DFT results

Formula & Theory & Remark & Minimum energy thermochemically required for the reaction at 0 K [eV] \\
\hline
gas-phase dissociative ionization e⁻ + ZnEt(NCO) → Zn(NCO) + C2H5⁺ + 2 e⁻ & CCSD(T)//ωB97X-D3(BJ) & not checked against measurements & 11.29 \\
gas-phase ion-pair formation e⁻ + Zn(OtBu) → Zn⁺ + OtBu⁻ + e⁻ & ωB97M-V//ωB97X-D3(BJ) & not checked against measurements & 8.87 \\
CuF⁻ + F dissociation channel of electron attachment to an isolated CuF$_2$ molecule & PBE0-D3(BJ)//ωB97X-D3(BJ) & not checked against measurements & 2.48 \\
the gas-phase dissociative electron attachment e⁻ + RuF3(OH) → RuF2(OH)⁻ + F & B2GP-PLYP-D3(BJ)//ωB97X-D3(BJ) & not checked against measurements; a ground state's spin is unsure & 1.05 \\